First-principles data

When Mg segregant at the N-terminated Mo(110)/WC-type TaN(0001) coincidence interface (1.05 nm² of interface per solute atom, surface cell ratio 15:14, relative rotation 0.4°, residual TaN strain 1.4% / -0.7%) is calculated with r2SCAN (remark: not checked against measurements; an idealized interface, with no sites tried inside the TaN; the fracture surfaces are metastable), the ΔE_seg^s, bulk Mo substitutional site → Mo fracture surface (negative if segregation is favored) is -1.81 eV. When Y at the Σ5 (210)[001] symmetric tilt grain boundary in bcc Mo (one solute atom per 0.89 nm²) is calculated with r2SCAN (remark: not checked against measurements), the segregation energy to the free surface, referenced to a substitutional solute in bulk Mo, most favourable site on either fracture surface (negative favours segregation) is -3.61 eV.